Calculated properties

At the transition-state theory on HSE06-D3(BJ)//r²SCAN+rVV10 level, the reaction Ru(PhEt)(Et-chd·H)* + H2 → Ru(Et-chd·H)(H2)* + PhEt (with further changes of bonds) on methylated amorphous SiO2 (a model of SiOCH), with 2.8 Si-CH3 and 1.4 OH per nm², carrying the product of O-H* + Ru(PhEt)(Et-chd) → O-Ru(PhEt)(Et-chd·H)* (at a gas pressure of 10 Pa, in a 1.45 nm² simulation cell) (remark: not checked against measurements; a lower path may exist; a structure isn't fully relaxed; an unconfirmed saddle; one patch of a glass that a learned potential made; the saddle may be that of another motion; the slab may have a lower form; with estimated vibrations) shows an Arrhenius activation energy for reaction from the adsorbed state (250 °C) of 1.06 eV, a log10[k(250 °C)/s⁻¹] for the adsorbed precursor state reacting of -0.5 and a log10 of the reactive uptake coefficient at 250 °C of -12.4.
According to transition-state theory on rev-vdW-DF2//r²SCAN+rVV10, the reaction [C6H3N3]H* + RuO4 → [C6H3N3]ORuO2(OH)* at a full inhibitor layer of benzotriazole (bound by benzotriazole + NH2* → C6H4N3* + NH3; 3.4 per nm²), less one molecule per cell, on amorphous Si3N4 with 4.3 NH2 and 4.3 NH per nm² (1.16 nm² cell, gas at 10 Pa) (remark: not checked against measurements; its edge-sharing tetrahedra may be unusually reactive; one patch of a glass that a learned potential made; the slab has a lower form; with estimated vibrations) has an Arrhenius activation energy for reaction from the adsorbed state (250 °C) of 0.92 eV, a log10[k(250 °C)/s⁻¹] for the adsorbed precursor state reacting of 3.1, a decadic logarithm of the reverse reaction rate constant, k in s⁻¹, at 250 °C of -2.9 and a log10 of the reactive uptake coefficient at 250 °C of -8.0.